When a surface O atom (bonded to 2 Hf, and to Hf of the adsorbate; 0.2 Å below the adsorbate-free surface's top heavy atom) beside reacted Hf(NMe2)4 (turned into C8H25HfN4 (with H from the slab, on N and O)) on aminated monoclinic HfO2(001), with 3.8 bridging NH2 and 3.8 bridging OH per nm² (coverage 0.95 per nm²) is calculated with PBEsol ΔSCF on r2SCAN+rVV10 geometries (remark: its lab check passed, but had no case like this; the surface is metastable, as it has a lower form; other products may be lower), the E_B(O 1s) (adsorbate-free surface E_vac = 0, calibrated to one experimental line) is 534.33 eV and the XPS chemical shift of O 1s from the substrate component is -0.49 eV. When a surface O atom (bonded to H and Si, and to Al of the adsorbate; level with the adsorbate-free surface's top heavy atom) beside the adsorbed product of the step O-AlMe(OiPr)* → O-AlHMe* + Me2C=O (earlier: AlMe2(OiPr) monomer binds at O-H and loses Me as CH4) on α-cristobalite SiO2(101) with 4.9 single silanols per nm² (coverage 0.61 per nm²) is calculated with r2SCAN ΔSCF on r2SCAN+rVV10 geometries (remark: its lab check passed, but had no case like this; the product may have lower forms), the E_B(O 1s) (adsorbate-free surface E_vac = 0, calibrated to one experimental line) is 540.03 eV, the XPS chemical shift of O 1s from the substrate component is 2.05 eV, the initial-state contribution to the O 1s core-level shift relative to the substrate peak is 1.69 eV and the final-state (screening) contribution to the O 1s binding energy shift from the substrate line is 0.36 eV.